formula & space group & system & method & result \\
\hline
Al2NP & P-4m2 & +2.4% biaxial strain in the (110) plane, other dimensions held & PBEsol & energy relative to the unstrained cell 13.65 meV/atom; mean in-plane stress, positive in tension 6.083 GPa \\
trigonal GaAl$_{2}$As$_{3}$ & P3m1 & - & PET-MAD-S 1.6 (machine-learned potential) & volume 22.9 Å³/atom \\
GaAlNP & P3m1 & - & PBE & formation energy -0.37 eV/atom \\
cubic TiPtSi & F$\bar{4}$3m & - & PBE & calculated band gap 0.90 eV \\